According to DFT-r2SCAN, H_i near SiO2/4H-SiC on the polar (0001) and (0001̄) faces (model 3) (1.7 Å into the 4H-SiC from interface 1, the Si face, (0001), of 4H-SiC against SiO2, bonded to 1 C at charge +1, bonded to 3 Si at charge -1) (remark: one site in one model; the same calculation in HSE06 missed its lab check) has a transition level above valence band of 4H-SiC (+1/-1) of 1.57 eV.